Simulation summary

According to PBEsol on HSE06 geometries, Hf$_{\mathrm{C}}$ in diamond (carbon) (charge -1, spin 1/2, about D2d symmetry, nucleus: C with 4 C at 1.54 Å, 5.28 Å from the atom with the most spin, mean of 8 alike) has an A$_{iso}$(¹³C) of 7.29 MHz, a dipolar ¹³C hyperfine coupling constant T (A∥ = a$_{iso}$ + 2T) of 0.11 MHz and an integrated spin magnetization in the atom's Voronoi volume of 0.003 electrons.
According to HSE06, Al on Si's site next to Al on Si's site in 4H-SiC (P63mc) (4H polytype, charge -1, spin 1/2, on the hexagonal site of Si and the hexagonal site of Si, about Cs symmetry, nucleus: C with 4 Si at 1.88 to 1.89 Å, 3.0 Å from the atom with the most spin, mean of 2 alike) has an A$_{iso}$(¹³C) of 1.35 MHz, a dipolar ¹³C hyperfine coupling constant T (A∥ = a$_{iso}$ + 2T) of 2.40 MHz, an integrated spin magnetization in the atom's Voronoi volume of 0.019 electrons, a site-projected net spin of s character (PAW sphere) of 0.001 electrons and a net p-electron spin within the atom's projector augmented-wave sphere of 0.013 electrons.
According to DD-PBE0 on HSE06 geometries, the C$_{\mathrm{Ge}}$-S$_{\mathrm{Ge}}$ associate in diamond-cubic germanium (Fd$\bar{3}$m) (at the measured lattice, charge +1, spin 1/2, about C3v symmetry, nucleus: C with 3 Ge at 1.99 to 2.00 Å, part of the defect and with the most spin) has an A$_{iso}$(¹³C) of 68.7 MHz, a dipolar ¹³C hyperfine coupling constant T (A∥ = a$_{iso}$ + 2T) of 46.8 MHz and an integrated spin magnetization in the atom's Voronoi volume of 0.530 electrons.
According to HSE06, the C$_{\mathrm{O}}$-Ti$_{\mathrm{Ga}}$ associate in beta-gallium(III) oxide (C2/m) (charge 0, spin 1/2, on the Ga site with 6 O at a mean 2.00 Å and the O site with 3 Ga at a mean 1.87 Å, about Cs symmetry, nucleus: C with 2 Ga at 1.89 Å and 1 Ti at 1.91 Å, part of the defect and with the most spin) (remark: this charge is never the stable one) has an A$_{iso}$(¹³C) of 63.7 MHz, a dipolar ¹³C hyperfine coupling constant T (A∥ = a$_{iso}$ + 2T) of 57.6 MHz, an integrated spin magnetization in the atom's Voronoi volume of 0.692 electrons, a site-projected net spin of s character (PAW sphere) of 0.021 electrons and a net p-electron spin within the atom's projector augmented-wave sphere of 0.333 electrons.